Computed values

DD-PBE0 on HSE06 geometries predicts that the N–Zn complex (N_O–Zn_In) in c-In₂O₃ (charge +2, spin 1, on the In site with 6 O at a mean 2.19 Å, about C1 symmetry, nucleus: In with 5 O at 2.09 to 2.18 Å, 2.68 Å from the atom with the most spin) (remark: the isotropic part lacks core polarization) has an indium-115 isotropic HFC constant of -19.6 MHz and a b(¹¹⁵In) (A∥ = a + 2b) of 4.66 MHz.